Calculated properties

Ag + Os system (two neutral atoms in free space), lowest electronic state found, spin-unrestricted by scalar-relativistic MP2 (remark: unlike r2SCAN's) => net number of unpaired electrons at 1.8 Å 5
an isolated pair of neutral Co and Te atoms, lowest electronic state found, spin-unrestricted by scalar-relativistic MP2 (remark: less sure, as one determinant describes the pair poorly; unlike r2SCAN's) => net number of unpaired electrons at 2 Å 1
Sc + As system (two neutral atoms in free space), lowest electronic state found, spin-unrestricted by scalar-relativistic r2SCAN => net number of unpaired electrons at 0.25 Å 0.00, net number of unpaired electrons at 0.3 Å 0.00, net number of unpaired electrons at 0.35 Å 0.00, net number of unpaired electrons at 0.4 Å 0.00, net number of unpaired electrons at 0.45 Å 2, net number of unpaired electrons at 0.5 Å 2
Mn + Te system (two neutral atoms in free space), lowest electronic state found, spin-unrestricted by scalar-relativistic r2SCAN => net number of unpaired electrons at 0.8 Å 1, net number of unpaired electrons at 0.9 Å 1, net number of unpaired electrons at 1 Å 3, net number of unpaired electrons at 1.1 Å 3, net number of unpaired electrons at 1.2 Å 3, net number of unpaired electrons at 1.3 Å 5
an isolated pair of neutral Mg and W atoms, lowest electronic state found, spin-unrestricted by scalar-relativistic r2SCAN (remark: spin-contaminated, so the true ground state's may differ) => net number of unpaired electrons at 0.6 Å 2, net number of unpaired electrons at 1.4 Å 2, net number of unpaired electrons at 1.5 Å 2, net number of unpaired electrons at 1.6 Å 2
Zr + Ru system (two neutral atoms in free space), lowest electronic state found, spin-unrestricted by scalar-relativistic Hartree-Fock (remark: unlike r2SCAN's) => net number of unpaired electrons at 0.35 Å 2, net number of unpaired electrons at 0.4 Å 0.00, net number of unpaired electrons at 0.45 Å 4, net number of unpaired electrons at 0.6 Å 0.00, net number of unpaired electrons at 0.7 Å 0.00
N + Tl system (two neutral atoms in free space), lowest electronic state found, spin-unrestricted by scalar-relativistic r2SCAN => net number of unpaired electrons at 1.8 Å 2, net number of unpaired electrons at 2 Å 2
Zn + Y system (two neutral atoms in free space), lowest electronic state found, spin-unrestricted by scalar-relativistic CCSD(T) (remark: less sure, as one determinant describes the pair poorly; unlike r2SCAN's) => net number of unpaired electrons at 2.4 Å 1
Co + Cu system (two neutral atoms in free space), lowest electronic state found, spin-unrestricted by scalar-relativistic r2SCAN => net number of unpaired electrons at 1.5 Å 2, net number of unpaired electrons at 1.6 Å 2, net number of unpaired electrons at 1.8 Å 2, net number of unpaired electrons at 2 Å 2
Zr + Hg system (two neutral atoms in free space), lowest electronic state found, spin-unrestricted by scalar-relativistic r2SCAN => net number of unpaired electrons at 0.9 Å 2, net number of unpaired electrons at 1 Å 4, net number of unpaired electrons at 1.1 Å 4, net number of unpaired electrons at 1.2 Å 4, net number of unpaired electrons at 1.3 Å 4, net number of unpaired electrons at 1.4 Å 4
an isolated pair of neutral V and Ba atoms, lowest electronic state found, spin-unrestricted by scalar-relativistic r2SCAN (remark: spin-contaminated, so the true ground state's may differ) => net number of unpaired electrons at 2.2 Å 5, net number of unpaired electrons at 2.4 Å 5
C + Os system (two neutral atoms in free space), lowest electronic state found, spin-unrestricted by scalar-relativistic LDA (remark: unlike r2SCAN's) => net number of unpaired electrons at 1.1 Å 0.00
P + Lu system (two neutral atoms in free space), lowest electronic state found, spin-unrestricted by scalar-relativistic MP2 (remark: unlike r2SCAN's) => net number of unpaired electrons at 0.45 Å 0.00, net number of unpaired electrons at 1.2 Å 0.00
Al + Cd system (two neutral atoms in free space), lowest electronic state found, spin-unrestricted by scalar-relativistic MP2 (remark: unlike r2SCAN's) => net number of unpaired electrons at 1.5 Å 1
neutral gas-phase W atom, lowest spin-unrestricted state found by scalar-relativistic r2SCAN (remark: lacks spin-orbit coupling, which matters here) => net number of unpaired spins 6
B + Y system (two neutral atoms in free space), lowest electronic state found, spin-unrestricted by scalar-relativistic PBE0 (remark: unlike r2SCAN's) => net number of unpaired electrons at 1.8 Å 4
an isolated pair of neutral H and C atoms, lowest electronic state found, spin-unrestricted by scalar-relativistic MP2 (remark: unlike r2SCAN's) => net number of unpaired electrons at 0.25 Å 1, net number of unpaired electrons at 0.3 Å 1, net number of unpaired electrons at 0.35 Å 1, net number of unpaired electrons at 0.4 Å 1, net number of unpaired electrons at 0.45 Å 1, net number of unpaired electrons at 0.5 Å 1
S + Y system (two neutral atoms in free space), lowest electronic state found, spin-unrestricted by scalar-relativistic CCSD(T) (remark: unlike r2SCAN's) => net number of unpaired electrons at 1.3 Å 1
Br + Xe system (two neutral atoms in free space), lowest electronic state found, spin-unrestricted by scalar-relativistic r2SCAN => net number of unpaired electrons at 1.3 Å 1, net number of unpaired electrons at 1.4 Å 1, net number of unpaired electrons at 1.5 Å 1, net number of unpaired electrons at 1.6 Å 1, net number of unpaired electrons at 1.8 Å 1, net number of unpaired electrons at 2 Å 1
P + Ar system (two neutral atoms in free space), lowest electronic state found, spin-unrestricted by scalar-relativistic Hartree-Fock (remark: unlike r2SCAN's) => net number of unpaired electrons at 0.7 Å 3, net number of unpaired electrons at 2.2 Å 3
an isolated pair of neutral Te and Hg atoms, lowest electronic state found, spin-unrestricted by scalar-relativistic LDA (remark: unlike r2SCAN's) => net number of unpaired electrons at 0.6 Å 2, net number of unpaired electrons at 0.7 Å 2, net number of unpaired electrons at 2.6 Å 0.00
Nb + I system (two neutral atoms in free space), lowest electronic state found, spin-unrestricted by scalar-relativistic Hartree-Fock (remark: unlike r2SCAN's) => net number of unpaired electrons at 0.6 Å 2, net number of unpaired electrons at 1.2 Å 4, net number of unpaired electrons at 1.3 Å 6, net number of unpaired electrons at 1.4 Å 6, net number of unpaired electrons at 1.5 Å 6, net number of unpaired electrons at 1.6 Å 4
Co + Ba system (two neutral atoms in free space), lowest electronic state found, spin-unrestricted by scalar-relativistic r2SCAN (remark: spin-contaminated, so the true ground state's may differ) => net number of unpaired electrons at 0.45 Å 1, net number of unpaired electrons at 2.2 Å 1
C + Cu system (two neutral atoms in free space), lowest electronic state found, spin-unrestricted by scalar-relativistic r2SCAN => net number of unpaired electrons at 1.5 Å 3
Mg + S system (two neutral atoms in free space), lowest electronic state found, spin-unrestricted by scalar-relativistic r2SCAN => net number of unpaired electrons at 2 Å 0.00
Pd + Xe system (two neutral atoms in free space), lowest electronic state found, spin-unrestricted by scalar-relativistic r2SCAN => net number of unpaired electrons at 0.35 Å 0.00, net number of unpaired electrons at 0.4 Å 0.00, net number of unpaired electrons at 0.45 Å 0.00, net number of unpaired electrons at 0.5 Å 2, net number of unpaired electrons at 0.6 Å 2, net number of unpaired electrons at 0.8 Å 2
Nb + Xe system (two neutral atoms in free space), lowest electronic state found, spin-unrestricted by scalar-relativistic LDA (remark: unlike r2SCAN's) => net number of unpaired electrons at 1.3 Å 1, net number of unpaired electrons at 1.4 Å 1, net number of unpaired electrons at 1.5 Å 3, net number of unpaired electrons at 1.6 Å 3
B + Al system (two neutral atoms in free space), lowest electronic state found, spin-unrestricted by scalar-relativistic r2SCAN => net number of unpaired electrons at 0.07 Å 0.00, net number of unpaired electrons at 0.1 Å 0.00, net number of unpaired electrons at 0.125 Å 0.00, net number of unpaired electrons at 0.15 Å 0.00, net number of unpaired electrons at 0.2 Å 0.00, net number of unpaired electrons at 0.25 Å 2
an isolated pair of neutral V and Ta atoms, lowest electronic state found, spin-unrestricted by scalar-relativistic ωB97M-V (remark: unlike r2SCAN's) => net number of unpaired electrons at 0.35 Å 0.00, net number of unpaired electrons at 1.8 Å 2
H + Cs system (two neutral atoms in free space), lowest electronic state found, spin-unrestricted by scalar-relativistic r2SCAN => net number of unpaired electrons at 0.9 Å 2, net number of unpaired electrons at 1 Å 2, net number of unpaired electrons at 1.1 Å 2, net number of unpaired electrons at 1.2 Å 0.00, net number of unpaired electrons at 1.3 Å 0.00, net number of unpaired electrons at 1.4 Å 0.00
an isolated pair of neutral Ti and Tl atoms, lowest electronic state found, spin-unrestricted by scalar-relativistic CCSD(T) (remark: unlike r2SCAN's) => net number of unpaired electrons at 2.4 Å 3
an isolated pair of neutral Y and I atoms, lowest electronic state found, spin-unrestricted by scalar-relativistic r2SCAN => net number of unpaired electrons at 0.8 Å 0.00, net number of unpaired electrons at 0.9 Å 0.00, net number of unpaired electrons at 1 Å 0.00, net number of unpaired electrons at 1.1 Å 0.00, net number of unpaired electrons at 1.2 Å 2, net number of unpaired electrons at 1.5 Å 4